We ran r2SCAN meta-GGA on Al3CrO6 (space group R3, No. 146) and found that its bulk modulus is 251 GPa. When Er2Cu2Pb (space group P4/mbm, No. 127) is calculated with r2SCAN meta-GGA, the bulk modulus is 80 GPa. When RhPdSn (space group Pnma) is calculated with r2SCAN meta-GGA, the bulk modulus is 169 GPa. We ran r2SCAN+rVV10 on Pr3Sb2Te (space group Immm, No. 71) and found that its bulk modulus is 61 GPa. We ran r2SCAN meta-GGA on PaSc3Os4 (space group Im-3m, No. 229) and found that its bulk modulus is 189 GPa. We ran r2SCAN+U on Cu3Nb2O8 (space group P-1, No. 2) and found that its bulk modulus is 121 GPa. We ran r2SCAN meta-GGA on Dy2Hg3Sn3 (space group Pmmm, No. 47) and found that its bulk modulus is 67 GPa. We ran r2SCAN+U on ZrV2O4 (space group Cmmm, No. 65) and found that its bulk modulus is 110 GPa.